First-principles data

formula; case; theory; remark; result
free-standing (111) slab of polar orthorhombic (Pca21) ZrO2 with 6 cation layers; polar axis c, with 1 × (OH⁻ added on the positive face and H⁺ added on the negative face), doped with 1 Si for Zr per 46 Å² cell, dopants in the middle layers; r2SCAN+rVV10; not checked against measurements; "average bond-vector change from doping in cation layer 1, counting from the positively polarized face 0.02 Å; average bond-vector change from doping in cation layer 2, counting from the positively polarized face 0.04 Å; average bond-vector change from doping in cation layer 3, counting from the positively polarized face 0.12 Å; average bond-vector change from doping in cation layer 4, counting from the positively polarized face 0.41 Å; average bond-vector change from doping in cation layer 5, counting from the positively polarized face 0.25 Å; average bond-vector change from doping in cation layer 6, counting from the positively polarized face 0.10 Å"
a free-standing (101) film of 6 cation layers cut from tetragonal (P42/nmc) Hf0.5Zr0.5O2; indexed on a 3.6 × 3.6 × 5.2 Å cell, Hf and Zr in alternate planes, with 2 H2O taken up on each face, doped with 1 Sr for Hf and 1 O vacancy per 45 Å² cell, dopants in the middle layers; r2SCAN+rVV10; "not checked against measurements; sensitive to the arrangement of H"; "mean doping-induced bond-vector change in cation layer 1 from the face with the higher pre-doping vacuum level 0.18 Å; mean doping-induced bond-vector change in cation layer 2 from the face with the higher pre-doping vacuum level 0.35 Å; mean doping-induced bond-vector change in cation layer 3 from the face with the higher pre-doping vacuum level 0.56 Å; mean doping-induced bond-vector change in cation layer 4 from the face with the higher pre-doping vacuum level 0.43 Å; mean doping-induced bond-vector change in cation layer 5 from the face with the higher pre-doping vacuum level 0.12 Å; mean doping-induced bond-vector change in cation layer 6 from the face with the higher pre-doping vacuum level 0.08 Å"
free-standing (100) slab of polar orthorhombic (Pca21) Hf0.5Zr0.5O2 with 6 cation layers; polar axis c, Hf and Zr in alternating planes, 1×2 cell, bare, doped with 2 Dy for Hf and 1 O vacancy per 51 Å² cell, dopants in the outermost cation layer at the face with the lower vacuum level before doping; r2SCAN+rVV10; "not checked against measurements; the doped film is only metastable"; "mean doping-induced bond-vector change in cation layer 1 from the face with the higher pre-doping vacuum level 0.01 Å; mean doping-induced bond-vector change in cation layer 2 from the face with the higher pre-doping vacuum level 0.01 Å; mean doping-induced bond-vector change in cation layer 3 from the face with the higher pre-doping vacuum level 0.03 Å; mean doping-induced bond-vector change in cation layer 4 from the face with the higher pre-doping vacuum level 0.14 Å; mean doping-induced bond-vector change in cation layer 5 from the face with the higher pre-doping vacuum level 0.39 Å; mean doping-induced bond-vector change in cation layer 6 from the face with the higher pre-doping vacuum level 0.85 Å"
free-standing (111) slab of polar orthorhombic (Pca21) Hf0.5Zr0.5O2 with 6 cation layers; polar axis c, Hf and Zr in alternate planes, with 1 × (OH⁻ added on the positive face and H⁺ added on the negative face), doped with 2 La for Hf and 1 O vacancy per 45 Å² cell, dopants in the outermost cation layer at the polarization's negative face; r2SCAN+rVV10; not checked against measurements; "average bond-vector change from doping in cation layer 1, counting from the positively polarized face 0.00 Å; average bond-vector change from doping in cation layer 2, counting from the positively polarized face 0.00 Å; average bond-vector change from doping in cation layer 3, counting from the positively polarized face 0.02 Å; average bond-vector change from doping in cation layer 4, counting from the positively polarized face 0.13 Å; average bond-vector change from doping in cation layer 5, counting from the positively polarized face 0.62 Å; average bond-vector change from doping in cation layer 6, counting from the positively polarized face 0.79 Å"